First-principles data

r2SCAN run on cubic IrAsS [P2_13], on the lattice of IrSbS finished: mean distance to the nearest neighbour = 2.442 Å, mean distance from the As site to its 4 nearest neighbours = 2.496 Å